First-principles data

1. hcp Ru (112̄1)[11̄00] symmetric tilt grain boundary containing Mg, substitutional at a Ru site 1.9 Å from the GB plane, one solute per 0.84 nm²: DFT-r2SCAN (remark: this method missed its lab check) energy change on moving the solute from a substitutional site in bulk Ru to the segregation site -0.41 eV